Calculated properties

With DFT (PBEsol), we obtain for a neutral missing Ca atom in Ca$_{4}$Sb$_{2}$S in I$\bar{4}$2d (28-atom supercell, elemental reference states) a formation energy E$_{f}$ of 3.00 eV.
With r2SCAN+D3(BJ), we obtain for a (100) slab of La$_{5}$Ga$_{2}$ in C2/c (8.0-Å-thick slab) a density of electronic states g(E) within roughly 0.2 eV on either side of the Fermi level of 1.119 states/eV per atom.
With EAM (force field), we obtain for Co$_{3}$NiCu$_{3}$ in I4mm a lowest zone-center optical phonon frequency (negative if imaginary) of 79.20 cm^-1.
Calculations on neutral interstitial H in RbC in Pnma (supercell of 32 atoms, under rubidium-rich conditions) with DFT (PBEsol) yield a formation energy E$_{f}$ of 0.93 eV.
With mBEEF, we obtain for a (110) slab of NbRu$_{2}$Fe in P4/mmm (6.6-Å-thick slab) a density of electronic states g(E) within roughly 0.2 eV on either side of the Fermi level of 0.904 states/eV per atom, a spin polarization P close to the Fermi level of 4.70 % and a highest spin magnetic moment among all atomic sites of 3.244 μ_B.
With HSE06 hybrid DFT, we obtain for a (100) slab of RaAgPoF in P4/nmm (9.4-Å-thick slab) a calculated band gap of 1.29 eV.
With MS1, we obtain for neutral interstitial H in LaInF$_{6}$ in Fm$\bar{3}$m (32-atom simulation cell) (remark: doubtful: differences from other cells or methods may come from unequal k-meshes, smearings or other settings) a highest spin magnetic moment among all atomic sites of 0.384 μ_B.
With HSE06 hybrid DFT, we obtain for ordered Cd$_{0.375}$Zn$_{0.625}$Te in Cm a calculated largest energy gap near the Fermi level of 1.659 eV and a calculated highest occupied to lowest unoccupied eigenvalue gap of 1.659 eV.
With HSE06 hybrid DFT, we obtain for a (001) slab of NbRh in P2/m (4.5-Å-thick slab) (remark: doubtful: it includes the strain energy of another functional's geometry) a surface formation energy of 2.24 J/m².
Calculations on CsAuTeSe$_{2}$ in C2/c with HSE06 hybrid DFT yield a ΔE$_{f}$ of -0.56 eV per atom.
Calculations on a 2D form of MnSbTe in P3m1 (2L) with r2SCAN+rVV10 yield a net magnetic moment μ of 0.95 μB per atom.
With r2SCAN meta-GGA, we obtain for a neutral missing S atom (next to 1 Hf and 2 Zr) in a sheet of ordered Hf$_{0.5}$Zr$_{0.5}$S$_{2}$ (24-atom simulation cell) an E$_{vac}$ − E$_{F}$ of 4.91 eV.
Calculations on TeOF$_{2}$ in Pca2$_{1}$ with r2SCAN+D3(BJ) yield a calculated largest energy gap near the Fermi level of 3.424 eV and a calculated highest occupied to lowest unoccupied eigenvalue gap of 3.424 eV.
Calculations on a Nb-on-Ti substitution (site 1 of 2) in Ti$_{3}$Rh$_{2}$NiGaAl$_{2}$ in Amm2 (11.1% Nb-doped) with DFT (PBEsol) yield a density of electronic states g(E) within roughly 0.4 eV on either side of the Fermi level of 0.590 states/eV per atom.
With DFT (PBEsol), we obtain for DyY$_{2}$PdIn$_{5}$ in Amm2 a density of electronic states g(E) within roughly 0.4 eV on either side of the Fermi level of 0.872 states/eV per atom, a spin polarization P close to the Fermi level of -60.01 %, a highest spin magnetic moment among all atomic sites of 4.582 μ_B and an energy of mixing ΔE$_{mix}$ (reference states: Y$_{3}$PdIn$_{5}$ and Dy$_{3}$PdIn$_{5}$, both in space group P$\bar{6}$2m) of -0.302 meV atom⁻¹.
Calculations on a Pb-on-Mn substitution in Sr$_{2}$Mn$_{2}$O$_{5}$ in Pbam (site fraction 1/8) with HSE06 hybrid DFT (remark: not the ground state) yield a calculated largest energy gap near the Fermi level of 1.262 eV, a calculated highest occupied to lowest unoccupied eigenvalue gap of 1.262 eV, a net spin magnetic moment per cell of 27 μ_B and a highest spin magnetic moment among all atomic sites of 3.417 μ_B.
With vdW-DF3-opt2, we obtain for a (100) slab of BaCaZn in I4mm (13.5-Å-thick slab) (remark: doubtful: it includes the strain energy of another functional's geometry) a surface formation energy of 0.64 J/m².
Calculations on a (10$\bar{1}$0) slab of Nb$_{3}$CN$_{2}$ in P$\bar{6}$2m (8.9-Å-thick slab) with r2SCAN meta-GGA yield an avg. NN distance r$_{NN}$ of 2.152 angstrom, a slab thickness d between the centres of the outermost atoms of 7.243 angstrom and a shortest interatomic distance of 2.055 angstrom.
Calculations on C substituting for N (next to 3 Al and 1 In) in In3Al4N7 in Imm2 (1 in 14) with r2SCAN+D3(BJ) yield a net spin magnetic moment per cell of 1 μ_B and a highest spin magnetic moment among all atomic sites of 0.421 μ_B.
With r2SCAN meta-GGA, we obtain for La4Zn4SiGe3 in C2 a transverse acoustic velocity v$_{T}$ in polycrystalline form of 2.939 km/s and a Debye temperature Θ$_{D}$ from the average sound velocity of 340.2 K.
With r2SCAN+D3(BJ), we obtain for a (010) slab of PdCu$_{5}$Zn$_{6}$ in Cmmm (5.7-Å-thick slab) an E$_{vac}$ − E$_{F}$ of 4.49 eV.
Calculations on a (10$\bar{1}$0) slab of PtAgBi$_{2}$ in P$\bar{3}$m1 (3.8-Å-thick slab) with HSE12 (remark: doubtful: it includes the strain energy of another functional's geometry) yield a surface formation energy of 0.42 J/m².
Calculations on a neutral Sr vacancy (next to 3 Pd) in Sr8Pd5Au in I-4 (28-atom cell) with r2SCAN meta-GGA yield a density of electronic states g(E) within roughly 0.4 eV on either side of the Fermi level of 0.421 states/eV per atom.
Calculations on Al substituting for Ge (site 3 of 3) in Ca2TaPt3Ge4 in C222 (1 in 12) with r2SCAN+SOC yield a density of electronic states g(E) within roughly 0.4 eV on either side of the Fermi level of 0.412 states/eV per atom.